First-principles data

Crystal; System; Method; Remark; Result
aqueous half-reaction [Sn(H2PO4)(OH)3(H2O)2] + 2 e⁻ ⇌ [Sn(HPO4)(OH)2]²⁻ + 3 H2O; ligand, in any protonation state: phosphate; PBE0-D3(BJ)/SMD//B3LYP-D4 with 12 explicit outer waters; the method's mean absolute error on like measurements is 0.19 V; standard redox potential (vs. SHE) 0.02 V
amorphous phase of In-Ga-Zn-O with 3:2:1 cation stoichiometry; "O atom (bonded to 3 In and 1 Ga; 2.55 Å from the defect) at an O vacancy holding two H (charge +2; as one H on metal and a hydroxyl; the missing O was bonded to 2 In, 1 Ga and 1 Zn; nearest metals Ga at 1.9 Å, Zn at 2.4 Å, In at 2.7 Å, In at 3.0 Å and In at 3.7 Å)"; DFT (r2SCAN); "not checked against measurements; a learned potential made the glass; without the cell's charged background, about 0.2 eV higher per unit of positive charge; with the core hole its sign may differ"; "initial-state ΔBE(O 1s) vs. the O mean in the defect-free film 0.34 eV; defect-induced initial-state shift in the O 1s binding energy of the same atom 0.17 eV"